Computed values

rev-vdW-DF2//r²SCAN+rVV10 gives the reaction Cl* + H* → HCl(g) (recombinative desorption) at neighbouring atoms of two dimers in one row (Si-Cl and Si-H) on Si(001)-(2×1):H with one As atom immediately below the reaction site, which is itself not part of the H coverage (periodic surface cell, 2.36 nm²) (remark: r2SCAN+rVV10 missed its lab check on barriers) a reaction barrier of 1.89 eV, an energy barrier of the reverse surface reaction, from adsorbed products of 0.12 eV and an energetic span of the reaction path, desorption included (largest rise from any state to a later one) of 2.03 eV.
r²SCAN ΔSCF on r²SCAN+rVV10 geometries predicts that a surface Si atom (bonded to H, 4 Ni and Si; 0.2 Å above the adsorbate-free surface's top heavy atom) beside reacted PH3 (split into PH2 (on Si) and H (on Si)) on pristine (010) facet of Pnma NiSi (smallest lattice constant b) (at a coverage of 0.89/nm²) (remark: its lab check passed, but had no case like this; the thin slab distorts; the surface is metastable, as it has a lower form; other products may be lower) has an E_B(Si 2p3/2) (E_F = 0, calibrated to one experimental line) of 99.19 eV, a Si 2p3/2 core-level shift with respect to the substrate line of -0.38 eV, a Si 2p3/2 XPS shift due to initial-state effects, measured from the substrate's own peak of -0.49 eV and a relaxation contribution to the Si 2p3/2 chemical shift with respect to the substrate peak of 0.11 eV.
optB88-vdW//rev-vdW-DF2 predicts that CH3O-covered Si/Ti-terminated C54-TiSi2(131) (a < b < c setting) (cell cross-section 1.11 nm^2) (remark: not checked against measurements; the surface itself rearranges) has an average formation energy per adsorbate at a coverage of 8.1 nm⁻², relative to gas-phase CH4, H2O and H2 of -0.20 eV.
optB88-vdW//rev-vdW-DF2 predicts that CH2CNCH2* → CH2NC* + CH2* on Si-terminated CoSi2(111) (remark: not checked against measurements) has a reaction energy at infinite separation of the adsorbed species of 0.12 eV.
r²SCAN+rVV10//rev-vdW-DF2 gives the elementary step cyclo[CH2CH2CH2CH2CH2CH2CH2CH2]* → cyclo[CH2CH2CH2CH2CH2CH2CH2CH]* + H* on the Rh(211) surface (remark: not checked against measurements; the slab's lower magnetic state isn't used) a reaction energy at infinite separation of the adsorbed species of -0.26 eV.
HSE06 predicts that an N dangling bond (backed by three Ga) near the interface of Si₃N₄ on the polar faces of Al₀.₂₅Ga₀.₇₅N (0.9 Å into the Al0.25Ga0.75N from interface 2, the N face, (000-1), of Al0.25Ga0.75N against Si3N4, total charge 0, reaction: N-H + H′2 → N-H′ + HH′) (remark: one path at one site in one model; an end point may not be fully relaxed; more than one step, with one saddle converged; the path dips below its end; not checked against measurements) has an E_a,rev of 0.84 eV.
ωB97M-V/SMD//B3LYP-D4 predicts that the fifth intermediate in the aqueous cleavage of the Si-N bond of SiF3-N(SiH3)2 (a cluster model of silicon nitride) by H2PO4⁻ (3 further explicit waters, etchant at 1 mol/L, associative path; at this point: adduct) has a bond order (Wiberg) of the Si–N linkage to the departing fragment of 0.41, a central Si atomic charge (IAO) of 1.91 e and a net atomic charge of the leaving N from IAO population analysis of -1.10 e.
RPBE predicts that bcc W symmetric tilt Σ9 (114)/[1-10] GB with P solute (one solute per 0.85 nm² of boundary area) (remark: only its sign in r2SCAN was checked against measurements) has a Rice-Wang change in work of separation per solute atom, solute at its most stable site on either fracture surface (negative if embrittling) of -1.38 eV.